ordered In₀.₅Ga₀.₅Te, sheet by DFT-HSE06 => E_vac − E_VBM 5.69 eV
MoCoNiSi3 (R3m) by PET-OMat-S (machine-learned potential) => heat of formation -0.25 eV atom⁻¹
hcp iridium (P6₃/mmc) by PW91 => density of states within about 0.4 eV of the Fermi energy 1.253 states/eV per atom
ordered AlP₀.₂₅Sb₀.₇₅ (Pmm2) by HSE06@PBE => theoretical bandgap energy 1.21 eV
ordered Ge₀.₅Si₂.₅N₄ (Pm), neutral nitrogen vacancy (site 5 of 8), simulation box of 28 atoms by DFT-HSE06 => theoretical largest energy gap near the Fermi level 2.055 eV, theoretical energy of the lowest unoccupied state relative to the highest occupied state 0.000 eV
Na4SSe (P4/mmm), (101) surface, 7.7 Å film by AM05 => E_vac − E_VBM 3.74 eV
Mg5Pb (R32), neutral Mg vacancy (next to 9 Mg and 3 Pb), 24-atom cell, Mg-rich by SevenNet-l3i5 (machine-learned potential) => energy of formation 0.43 eV
ScB5N6 (Amm2) by PBE+D3(BJ) => V/N 9.4 Å³ per atom
InAlAsBi(11-20) surface (R3m), slab thickness = 6.7 Å by DFT-r2SCAN => theoretical minimum vertical band gap 0.664 eV
Zn₄SnSiO₈ (F-43m) by rigid-ion Morse (force field) => bulk modulus B0 154 GPa
Pb₅SSe₂Te₂(010) surface (R3m), slab thickness = 6.6 Å by DFT-PBEsol => surface energy γ 0.49 J/m^2
Ga₃PAs₂ (P3m1), neutral phosphorus on the gallium site (site 2 of 6), 36-atom supercell, referenced to the pure elements by MACE-MPA-0 (machine-learned potential) => energy of formation 2.17 eV